Computed values

Formula  Space group  Method  net spin moment [μB/atom]
Zr3S  P42/n  r2SCAN+rVV10  0.00